Computed values

gas-phase reaction BH2OCH(CH2N(CH3)2)(CH3) → BH2OCH(CH2NCH3)(CH3) + CH3
functional: r2SCAN-D4//PBE0-D3(BJ)
remark: not checked against measurements
Δ_rH(298 K): 245.5 kJ/mol

In-Ga-O in the amorphous phase (In:Ga at. ratio 1:1), O atom (bonded to 1 In and 2 Ga at 1.83 to 2.15 Å), defect-free quenched configuration #1
functional: r2SCAN
remark: such values missed their lab check; a learned potential made the glass
¹⁷O QCC (C_Q): 5.56 MHz
electric field gradient asymmetry parameter: 0.57

low-density amorphous InGaZnO4 (4.75 g/cm³), In atom (with a share of the trapped electrons; neighbours O at 2.01, 2.19 and 2.31 Å; nearest metal In at 2.72 Å; 2.7 Å from the defect) at interstitial H (charge -1; as a hydroxyl; nearest metals Zn at 2.6 Å, Zn at 2.6 Å, In at 2.7 Å, Ga at 2.8 Å and Ga at 3.1 Å)
functional: r2SCAN ΔSCF
remark: not checked against measurements; a learned potential made the glass; metals trap two of the electrons, and in HSE06 such forms are almost never as stable as charge +1; without the cell's charged background, about 0.2 eV higher per unit of positive charge
XPS chemical shift ΔE_b of the In 3d level relative to its mean in the defect-free film: -0.01 eV

amorphous TiSi2O6, reaction Ti-O + H2O → Ti-OH + H-O of one molecule with one Ti-O bond, at one 1.75 Å bond picked for a low transition state, with the attacked Ti bonded to 4 O, and the leaving O to 2 Ti at an angle of 99° to the bond
functional: r2SCAN+rVV10
remark: a learned potential made the glass
calculated band gap E_g at Γ of the pristine host (no molecule present): 3.71 eV
calculated HOMO–LUMO gap of the reactant-complex cell at Γ: 3.85 eV

clean (10-10)-oriented AlN surface, F atom (bonded to Si, and to Al of the surface; one of 2 alike) of intact adsorbed SiF4, at a coverage of 1.08/nm²
functional: r2SCAN+rVV10
remark: at best metastable, as a reacted form is lower
F-Si bond distance: 1.59 Å
interatomic distance of the F-Al bond (adsorbate to substrate): 2.16 Å
vertical offset Δz from the highest non-H atom of the pre-adsorption surface: 1.8 Å

(0001) surface of LaF3, reaction La* + 3 F* + 2 CO(g) → La vacancy + LaF3(CO)2(g) at a top La atom (originally bonded to 9 F), simulation cell with a 1.33 nm² cross-section parallel to the surface
functional: rev-vdW-DF2//r2SCAN+rVV10
remark: not checked against measurements
overall reaction energy per removed atom: 4.72 eV

bare Cu(100) substrate, ordered monolayer of the alkyne C6H10 (R-C≡CH → RCC* + ½ H2, R = butyl), 3.94 molecules/nm², 1 per cell
functional: rev-vdW-DF2
remark: this kind of calculation missed its lab check; such tilts were far too large
angle between the chain axis and the surface normal: 57 deg

3-layer stack of H-MoTe2 in AbA BcB AbA stacking, bottom-up stacking notation, uppercase anions
functional: LDA
remark: not checked against measurements; the LDA lacks long-range dispersion
interlayer binding energy E_b per interface: 13.65 meV/Å²

Se + Ba system (two neutral atoms in free space), b = 0 trajectory on the lowest electronic state found, as a function of relative translational energy
functional: scalar-relativistic PBE0
remark: not checked against measurements
turning-point distance for a collision energy of 1000 eV: 0.683 Å
turning-point distance for a collision energy of 3000 eV: 0.4803 Å

Al-substituted R3m InGaZnO4 (Zn-site fraction 6.25%, dopant density 7.7×10²⁰ cm⁻³), Ga/Zn layer-ordered crystal, periodic neutral dopants, pristine r2SCAN cell, no SOC
functional: LAK on r2SCAN geometries
remark: not checked against measurements
Fermi energy E_F above the conduction-band minimum (CBM): 0.966 eV

orthorhombic platinum monogermanide, structure optimized with r2SCAN, axes chosen so that c > a > b
functional: r2SCAN + spin-orbit coupling
Sharvin conductance per unit area through the (001) plane: 0.376 ×10¹⁵ S/m²
Sharvin conductance per unit area through the (100) plane: 0.372 ×10¹⁵ S/m²
Sharvin conductance per unit area through the (010) plane: 0.391 ×10¹⁵ S/m²
Sharvin conductance per unit area through the (110) plane: 0.398 ×10¹⁵ S/m²
Sharvin conductance per unit area through the (101) plane: 0.395 ×10¹⁵ S/m²
Sharvin conductance per unit area through the (011) plane: 0.396 ×10¹⁵ S/m²

diamond-cubic germanium, iron on a lattice site, total magnetization (μB): 2 for q = 0, 3 for q = -1, metastable minimum for q = -1
functional: r2SCAN
remark: the spin is unsure; may be a broken-symmetry spin state; a lower electronic state was found; depends on the cell's size; the carrier changes its orbital on the way; such barriers missed their lab check, and real ones can be far lower
Marcus-theory energy barrier to electron capture, initial charge 0: 0.32 eV
Marcus barrier for hole capture in charge state -1: 0.05 eV

reaction MeCpH* → (MeCp)* + H* on Si-terminated PtSi(011) (axes b < a < c), MeCpH: 1-methylcyclopentadiene
functional: harmonic transition-state theory on optB88-vdW//rev-vdW-DF2
remark: the same calculation in rev-vdW-DF2 missed its lab check on barriers
log10(k_f/s⁻¹) at 200 °C: 2.3
log10(k_f/s⁻¹) at 300 °C: 4.4
log10(k_f/s⁻¹) at 400 °C: 6.0
log₁₀(k_−1/s⁻¹), reverse step, per site with θ = 1 for each reacting adsorbate, T = 300 °C: 4.9
log₁₀ of the surface reaction probability per collision from the gas phase at 300 °C: 0.0

hydroxyl-covered (0001) face of alpha-Al2O3 bearing 15.3 bridged OH groups per square nanometre, C atom (in C8H8O2Ru; bonded to H, 2 C and Ru; C-C 1.41 to 1.45 Å, C-Ru 2.19 Å; one of 2 alike) of the adsorbed product of the step Ru(chd)(CO)3 → Ru(chd)(CO)2* + CO (chd = 1,3-cyclohexadiene), at a coverage of 0.73/nm²
functional: r2SCAN on r2SCAN+rVV10 geometries
remark: the product may have lower forms
atoms-in-molecules (AIM) charge on C in the ground state: -0.18 e
Bader charge on core-ionised C, counting the hole's positive charge: -1.23 e
Bader electron gain ΔN of the adsorbate in response to core ionization (overestimates the transferred charge): 0.12
spread of the C 1s initial-state shifts across like atoms (highest minus lowest): 0.06 eV

amorphous Si2N2O substrate exposing 1.7 NH2, 3.4 OH and 3.4 NH sites per square nanometer, reaction N-H* + SiMe3(NMe2) → N-SiMe3* + HNMe2 (SiMe3(NMe2) = (dimethylamino)trimethylsilane), 1.18 nm² surface unit cell, gas-phase pressure of 10 Pa
functional: transition-state theory on rev-vdW-DF2//r2SCAN+rVV10
remark: this method missed its lab check on sticking probabilities; its edge-sharing tetrahedra may be unusually reactive; one patch of a glass that a learned potential made; the slab has a lower form; with estimated vibrations
log10 of the rate constant from the adsorbed state in s⁻¹ at 250 °C: -0.2

Ni4Ti3 [No. 148], r2SCAN-relaxed structure
functional: r2SCAN
Sharvin conductance per unit area through the (0001) plane: 0.524 ×10¹⁵ S/m²
Sharvin conductance per unit area through the (10-10) plane: 0.393 ×10¹⁵ S/m²
Sharvin conductance per unit area through the (11-20) plane: 0.390 ×10¹⁵ S/m²
Sharvin conductance per unit area through the (10-11) plane: 0.497 ×10¹⁵ S/m²